An ordered monolayer of the phosphonic acid C18H39O3P (R-PO(OH)2 → RPO3* + H2, R = octadecyl) on Ni(111) (clean surface) (3.85 molecules per square nanometre, with 1 in the computational cell) was studied in r2SCAN+rVV10 on rev-vdW-DF2 geometries (remark: not checked against measurements; uncertain by about 0.2 μB), where its change in the ferromagnetic slab's spin moment on coating equals 0.3 μB per molecule.

Within optB88-vdW on rev-vdW-DF2 geometries, an ordered monolayer of the thiol C11H25NS (R-SH → RS* + ½ H2, R = 11-aminoundecyl) on Co(0001) (clean surface) (5.44 molecules per square nanometre, with 2 in the computational cell) (remark: not checked against measurements; uncertain by about 0.2 μB) is found to have a change in the ferromagnetic slab's spin moment on coating of -0.4 μB per molecule.